DFT results

Formula & Symmetry & Case & Functional & Remark & Result \\
\hline
β-NaFeO2-type MgSiN₂ & - & sheared by +2.25% between the [010] and [001] axes & PET-OMat-S (machine-learned potential) & - & E_strained − E_unstrained 2.124 meV per atom; tangential stress 2.788 GPa \\
rubidium lead oxide Rb₂PbO₃ & Cmcm & +1.6% axial strain in the [100] direction & SevenNet-0 (machine-learned potential) & - & E_strained − E_unstrained 0.874 meV per atom; tension-positive uniaxial stress 0.773 GPa \\
Ti₂CN & P4/mmm & [100] axis strained by +2%, remaining dimensions unchanged & GFN1-xTB (tight binding) & - & E_strained − E_unstrained 5.415 meV per atom; tension-positive uniaxial stress 7.846 GPa \\
B1 AgF & - & +2.25% biaxial strain in (001), no Poisson relaxation & DFT (PBE) & - & E_strained − E_unstrained 5.352 meV per atom; mean in-plane stress σ_∥ (positive = tensile) 2.283 GPa \\
lead tin telluride PbSn₄Te₅ & I4/mmm & (100)-plane biaxial strain: +2% & DFT (PBEsol) & - & E_strained − E_unstrained 6.938 meV per atom; mean in-plane stress σ_∥ (positive = tensile) 1.705 GPa \\
Ba2InTaO6 & P4/mmm & -0.5% biaxial strain in the (110) plane & DFT (PBEsol) & - & E_strained − E_unstrained 0.581 meV per atom; mean in-plane stress σ_∥ (positive = tensile) -1.426 GPa \\
cobalt nickel boride CoNiB₂ & P2₁/m & -1.6% axial strain in the [001] direction & PET-OMAD-S (machine-learned potential) & - & E_strained − E_unstrained 1.907 meV per atom; tension-positive uniaxial stress -5.094 GPa \\
wurtzite InN & P6₃mc & -1% axial strain in the [0001] direction & GFN1-xTB (tight binding) & - & E_strained − E_unstrained 0.546 meV per atom; tension-positive uniaxial stress -1.013 GPa \\
A7 Sb & - & (0001)-plane biaxial strain: +2% & rSCAN & - & E_strained − E_unstrained 7.162 meV per atom; mean in-plane stress σ_∥ (positive = tensile) 1.812 GPa \\
GeSi₅ & P3m1 & +2% axial strain in the [0001] direction & PET-OMAD-S (machine-learned potential) & - & E_strained − E_unstrained 3.826 meV per atom; tension-positive uniaxial stress 2.957 GPa \\
half-Heusler TiCoSb & F-43m & [110] axis strained by +2.4%, remaining dimensions unchanged & DFT (r2SCAN) & - & E_strained − E_unstrained 7.541 meV per atom; tension-positive uniaxial stress 5.883 GPa \\
cadmium indium gallium oxide CdInGaO₄ & Imma & (100)-plane biaxial strain: -1.5% & SevenNet-0 (machine-learned potential) & - & E_strained − E_unstrained 4.285 meV per atom; mean in-plane stress σ_∥ (positive = tensile) -3.473 GPa \\
intermetallic WMo₃ & Cmmm & -1.5% axial strain in the [010] direction & PET-OMAD-S (machine-learned potential) & - & E_strained − E_unstrained 2.831 meV per atom; tension-positive uniaxial stress -3.898 GPa \\
CdHgSTe & Pmm2 & +2% biaxial strain in the (001) plane & DFT (r2SCAN) & - & E_strained − E_unstrained 2.869 meV per atom; mean in-plane stress σ_∥ (positive = tensile) 0.790 GPa \\
K₂BiSbF₁₂ & Cmmm & +1.5% axial strain in the [100] direction & PET-OMAD-S (machine-learned potential) & - & E_strained − E_unstrained 0.262 meV per atom; tension-positive uniaxial stress 0.320 GPa \\
BaSrW2O8 & I-4 & +2.25% biaxial strain in the (001) plane, other dimensions held & LAK & - & E_strained − E_unstrained 6.821 meV per atom; mean in-plane stress σ_∥ (positive = tensile) 3.436 GPa \\
CuPt-ordered InGaAs₂ & - & +2.4% biaxial strain in (0001), no Poisson relaxation & DFT (PBEsol) & - & E_strained − E_unstrained 12.29 meV per atom; mean in-plane stress σ_∥ (positive = tensile) 3.179 GPa \\
barium strontium titanium oxide BaSr₂Ti₃O₉ & P-3m1 & (0001)-plane biaxial strain: +2.25% & DFT (r2SCAN) & - & E_strained − E_unstrained 14.15 meV per atom; mean in-plane stress σ_∥ (positive = tensile) 8.273 GPa \\
Sb₂S₃ & Pnma & +1.5% axial strain in the [010] direction & r2SCAN+D3(BJ) & - & E_strained − E_unstrained 1.411 meV per atom; tension-positive uniaxial stress 1.206 GPa \\
A-type Lu₂O₃ & - & (0001)-plane biaxial strain: +1.5% & PBE+D3 & - & E_strained − E_unstrained 5.204 meV per atom; mean in-plane stress σ_∥ (positive = tensile) 4.087 GPa \\
Mg₂AsI & R3m & -3% axial strain in the [11-20] direction & SCAN & - & E_strained − E_unstrained 4.079 meV per atom; tension-positive uniaxial stress -1.377 GPa \\
barium strontium zirconium oxide BaSrZr₂O₆ & P4/mmm & (110)-plane biaxial strain: -2.4% & DFT (PBE) & doubtful & E_strained − E_unstrained 17.44 meV per atom \\
scandium indium nitride Sc₅In₂N₇ & I4/mmm & +2% biaxial strain in (110), no Poisson relaxation & DFT (PBE) & - & E_strained − E_unstrained 11.66 meV per atom; mean in-plane stress σ_∥ (positive = tensile) 7.615 GPa \\
niobium titanium oxide NbTi₃O₈ & C2/m & (001)-plane biaxial strain: -2.4% & PET-OMat-S (machine-learned potential) & - & E_strained − E_unstrained 11.90 meV per atom; mean in-plane stress σ_∥ (positive = tensile) -7.084 GPa \\